Computed values

With DFT-PBEsol, we obtain for ZnAsP (P3m1) a bulk modulus of 81 GPa.
Calculations on ScNbO4 (I41/a) with SevenNet-0 (machine-learned potential) yield a lowest optical phonon at the zone centre (negative if imaginary) of 68.27 cm⁻¹.
With DFT-HSE06, we obtain for SrZnBiF (P4/nmm) a formation energy of -1.80 eV/atom.
With RPA@PBEsol, we obtain for LiRu3C (Pm-3m) (remark: doubtful: it includes the strain energy of another functional's geometry) a formation energy of 0.35 eV/atom.
With DFT-HSE06, we obtain for V2TaGe6 (C222) (on the lattice of Hf2TaGe6) a density of states within about 0.2 eV of the Fermi level of 0.405 states/eV per atom.
Calculations on MgSc2Ir (P4/mmm) (+1% biaxial strain in (110), no Poisson relaxation) with DFT-HSE06 yield a theoretical band gap of 0.00 eV.
With MACE-MPA-0 (machine-learned potential), we obtain for RbNaZnS2 (C2/c) a formation energy of -1.03 eV/atom.
With PET-OMat-S (machine-learned potential), we obtain for Hf3PdCoNiAl3 (P-6) a volume of 16.2 Å³/atom.